crystal	space group	case	functional	remark	surface energy per unit area [J/m²]	measured
Al2O3	P21/c	(010) surface, 18.0 Å film	mBEEF	doubtful: it includes the strain energy of another functional's geometry	1.16	Al2O3 (phase not stated): mean surface energy 0.905 J/m² (polycrystal)
ScCuGe	P-62m	(10-10) surface, 22.3 Å film	PBEsol	-	1.88	-
Rh3In	I4/mmm, No. 139	(100) surface plane, 7.9-Å-thick slab	PET-OMat-S (machine-learned potential)	-	1.73	-
Sr2MnO3Cl	P4/nmm	(100) surface, 7.7 Å film	LDA	doubtful: it includes the strain energy of another functional's geometry	1.03	-
V3B3C	Cmcm, No. 63	(001) surface plane, 5.9-Å-thick slab	PET-OMat-S (machine-learned potential)	-	3.35	-
CaPt2In	P63/mmc, No. 194	(10-10) surface plane, 11.8-Å-thick slab	PBEsol	-	1.36	-
SrCuGe	P-6m2, No. 187	(11-20) surface plane, 6.2-Å-thick slab	PET-MAD-S 1.6 (machine-learned potential)	-	0.97	-
Ti2RhC	R-3m, No. 166	(11-20) surface plane, 5.9-Å-thick slab	r2SCAN	-	2.42	-